{"compound": "reaction HI* → H* + I* on Ru(0001) precovered with 3.1 Me-amd per nm²", "system": "1.59 nm² cell, Me-amd: N,N'-dimethylacetamidinate", "method": "harmonic transition-state theory on RPBE//rev-vdW-DF2", "remark": "any barrier to entering the layer is left out; the saddle is mainly another motion than the bond's breaking", "log10 of the reactive sticking coefficient at 300 °C, neglecting site blocking by the layer": -15.6}
{"compound": "dissociation of adsorbed Si2H6 into SiH3SiH2* and H* on Si-terminated NiSi2(111) bearing 5.2 CH2CHCH2 per nm²", "system": "1.15 nm² cell", "method": "harmonic transition-state theory on rev-vdW-DF2", "remark": "this method missed its lab check on clean surfaces' barriers; the layer has a lower arrangement that the search missed; the surface itself rearranges; counts from the reactant's rearranged layer; the search may have missed a lower arrangement of the layer", "log10 of the reactive sticking coefficient at 300 °C, neglecting site blocking by the layer": -12.8}